Simulation summary

r2SCAN+U predicts that Mn2FeRuO6 in Ibca, No. 73 has a max. atomic moment of 3.90 μ_B, a magnetization of 0.22 T, an abs((N_↑ − N_↓)/(N_↑ + N_↓)) at E_F of 100 % and a min(E_non-FM) − E_FM of -26 meV per magnetic atom. r²SCAN gives Li6O2(O2) in P21/c, No. 14 a magnetization M of 0.00 Bohr magnetons per atom.